Computed values

Ga3CoLa6 in P21/c, no. 14 was studied in DFT (r2SCAN), where its per-atom electron population of the occupied Ga(4s) states equals 1.2, its occupied Ga 4s band centre relative to EF equals -5.64 eV, its per-atom electron population of the occupied Ga(4p) states equals 2.1 and its occupied Ga 4p band centre relative to EF equals -1.14 eV. Within DFT (r2SCAN), RbSmMo2O8 in Pbcn is found to have a per-atom electron population of the occupied Rb(4p) states of 6.0, a band center ε_4p − E_VBM of occupied Rb states of -8.05 eV, a per-atom electron population of the occupied Sm(5d) states of 1.1, a band center ε_5d − E_VBM of occupied Sm states of -2.80 eV, a per-atom electron population of the occupied Mo(4d) states of 3.4 and a band center ε_4d − E_VBM of occupied Mo states of -3.65 eV. PtCo6Sc12 in Im-3, no. 204 was studied in DFT (r2SCAN), where its per-atom electron population of the occupied Sc(3d) states equals 1.9, its occupied Sc 3d band centre relative to EF equals -1.52 eV, its per-atom electron population of the occupied Co(3d) states equals 8.0, its occupied Co 3d band centre relative to EF equals -1.93 eV, its per-atom electron population of the occupied Pt(5d) states equals 9.1 and its occupied Pt 5d band centre relative to EF equals -3.26 eV. Within r²SCAN+U, PuMgKCl6 in P-31c, no. 163 is found to have a per-atom electron population of the occupied K(3p) states of 6.0, a band center ε_3p − E_VBM of occupied K states of -12.69 eV, a per-atom electron population of the occupied Pu(6d) states of 1.7, a per-atom electron population of the occupied Pu(5f) states of 5.2, a band center ε_5f − E_VBM of occupied Pu states of -0.56 eV and a per-atom electron population of the occupied Cl(3p) states of 5.6. Within DFT (r2SCAN), GaZn5Cu6 in Cmmm, no. 65 is found to have a per-atom electron population of the occupied Ga(4p) states of 3.3 and an occupied Ga 4p band centre relative to EF of -4.10 eV. NpTe in Fm-3m was studied in r²SCAN+rVV10, where its per-atom electron population of the occupied Np(6d) states equals 2.3, its per-atom electron population of the occupied Np(5f) states equals 4.3, its occupied Np 5f band centre relative to EF equals -1.33 eV, its per-atom electron population of the occupied Te(5s) states equals 1.5, its occupied Te 5s band centre relative to EF equals -12.34 eV and its per-atom electron population of the occupied Te(5p) states equals 4.2. Within r²SCAN+U, Ni4Ag3YO12 in Im-3, no. 204 is found to have a per-atom electron population of the occupied O(2p) states of 4.9 and an occupied O 2p band centre relative to EF of -3.39 eV. TlHgRhF6 in P312 was studied in DFT (r2SCAN), where its per-atom electron population of the occupied Tl(6s) states equals 1.9, its band center ε_6s − E_VBM of occupied Tl states equals -2.66 eV, its per-atom electron population of the occupied Tl(6p) states equals 0.3, its band center ε_6p − E_VBM of occupied Tl states equals -4.48 eV, its per-atom electron population of the occupied Hg(5d) states equals 9.9 and its band center ε_5d − E_VBM of occupied Hg states equals -5.46 eV.